Simulation summary

Crystal	Space group	Case	Theory	Remark	Result
gas-phase ligand exchange Mo((CH3)3CN)2Cl2 + AlH3 → MoH((CH3)3CN)2Cl + AlH2Cl	-	-	transition-state theory with Eckart tunneling on PBE0-D3(BJ)//ωB97X-D3(BJ)	not checked against measurements; in ωB97M-V at 300 °C it's limited by collisions, so only an upper bound; overstated, as the saddle lies below the reactants; the pair may be trapped as a complex	log10 of the rate constant in cm³ molecule⁻¹ s⁻¹ (100 °C, high-pressure limit) -9.4; log10 of the rate constant in cm³ molecule⁻¹ s⁻¹ (200 °C, high-pressure limit) -9.3; log10 of the rate constant in cm³ molecule⁻¹ s⁻¹ (300 °C, high-pressure limit) -9.3; log10 of the rate constant in cm³ molecule⁻¹ s⁻¹ (400 °C, high-pressure limit) -9.2
underdense amorphous InGaZnO4 of density 5.53 g/cm³	-	O atom (bonded to 1 In, 1 Ga and 1 Zn; 1.65 Å from the defect) at two interstitial H from a split H2 (charge 0; as one H on metal and a hydroxyl; the metals nearest to either H are Zn at 1.7 Å, Zn at 1.7 Å, Zn at 2.3 Å, Ga at 2.4 Å and Ga at 2.6 Å)	r²SCAN	such values missed their lab check; a learned potential made the glass	quadrupole coupling C_Q of ¹⁷O 4.91 MHz; field-gradient asymmetry η 0.51
amorphous indium zinc oxide with an atomic In:Zn ratio of 2:1	-	In atom (with a share of the trapped electrons; neighbours O at 2.15, 2.15, 2.19 and 2.59 Å; nearest metal In at 2.78 Å; 3.63 Å from the defect) at interstitial H (charge -1; as a hydroxyl; nearest metals Zn at 2.4 Å, In at 2.5 Å, Zn at 2.8 Å, Zn at 2.8 Å and Zn at 2.9 Å)	LAK on r2SCAN geometries	such values missed their lab check, which had only other elements; a learned potential made the glass; it may ionize in a larger cell; metals trap two of the electrons, and in HSE06 such forms are almost never as stable as charge +1; includes a lasting rearrangement of the glass	quadrupole coupling C_Q of ¹¹⁵In -401 MHz; field-gradient asymmetry η 0.52
IrAl	Pm-3m	one I atom captured by the Ir monovacancy	PBEsol on rescaled r2SCAN geometries	not checked against measurements; the real crystal is probably full of vacancies, unlike this ideal one; the small cell strains the interstitial, raising its energy	log10 of the vacancies per host atom needed to trap half of the I (100 °C) -86.7; log10 of the vacancies per host atom needed to trap half of the I (400 °C) -47.9; log10 of the vacancies per host atom needed to trap half of the I (800 °C) -30.0
Si2N2O	Cmc21	Sc on Si's site, charge +1, spin 1, about C1 symmetry, nucleus: Si with 1 O at 1.61 Å and 3 N at 1.71 to 1.76 Å, 1.76 Å from the atom with the most spin	DD-PBE0 on HSE06 geometries	-	net spin on the atom (in its Voronoi cell) 0.000 electrons
one H atom on free-standing monolayer h-BN with a 21.8° tilt boundary of pentagons and heptagons, with B-B bonds	-	the relaxed defect's two sides differ, and one is called the upper, at the transition state for passing through	r2SCAN+rVV10	the gap may be that of the cell's other boundary	calculated gap between the filled and empty levels at Γ (in a periodic sheet of 96 atoms) 1.19 eV
reaction Ir(CH2CHCHCH2)(Cp)* → Ir(CH2CHCCH2)(Cp)* + H* on Ir(211) precovered with 7.7 NH per nm²	-	supercell area of 1.82 nm²	RPBE//rev-vdW-DF2	the barrier may be too high, as the path starts above the reactants' lowest state; any barrier to entering the layer is left out	energy of the transition state relative to the gas-phase reactant 1.81 eV
HfO2	Pca21	Ti on Hf's site next to interstitial H, charge -3, spin 1, about C1 symmetry, nucleus: Ti with 7 O at 2.18 to 2.41 Å, part of the defect and with the most spin	HSE	the electron may be partly the host's own	net spin on the atom (in its Voronoi cell) 1.682 electrons; net s spin on the atom (in its PAW sphere) 0.008 electrons; net p spin on the atom (in its PAW sphere) 0.010 electrons; net d spin on the atom (in its PAW sphere) 1.583 electrons
[Ce(C2O4)3(H2O)2]³⁻(aq)	-	dodecahedral, doublet, ligand bound by 6 carboxyl O; ligand, in any protonation state: oxalate	B3LYP-D4/C-PCM with 12 explicit outer waters	-	mean bond length from Ce to the ligand's carboxyl O 2.510 Å; mean bond length from Ce to water 2.620 Å; number of hydrogen bonds donated to the outer waters 4; number of hydrogen bonds accepted from the outer waters 12
complex of one oxygen vacancy and 2 hydrogen atoms near the interface of Al2O3 on GaN(0001)	-	a-Al2O3/GaN(0001) Ga-face, interface 1, 4.8 Å into the a-Al2O3	HSE	one site in one model; the passivant doesn't stay bonded at the defect	net spin moment (charge state +3) 1 μB; largest Hirshfeld spin of one atom, on Al (charge state +3) 0.37 μB
Cl diffusion along the Σ9 (221)[1-10] symmetric tilt grain boundary in fcc Cu	-	-	r²SCAN	this method missed its lab check	segregation energy from its most stable site in bulk Cu (negative if bound) -0.78 eV
Mg-doped GaAlAs2 (P-4m2, 1.4×10²¹ cm⁻³, 12.5% of Ga sites substituted)	-	ordered alloy, periodically repeated neutral dopants, lattice constants fixed at the undoped r2SCAN values, no SOC	HSE06 on r2SCAN geometries	not checked against measurements	shift on doping of the lowest level into which the conduction band edge splits 0.041 eV; spectral weight of the lowest level into which the conduction band edge splits 49 %; shift on doping of the second-lowest level into which the conduction band edge splits 0.433 eV; spectral weight of the second-lowest level into which the conduction band edge splits 38 %